First-principles data

At the r2SCAN+rVV10 level, trigonal TlInThCl₆ [P3̄1c] shows a quadrupole coupling size (Cl) of 6.48 MHz and a highest NQR line (Cl) of 3.38 MHz. At the r2SCAN+rVV10 level, triclinic C₈H₁₆CdCl₄N₆ [P1̄] shows an electron effective mass of 39.00 m_e.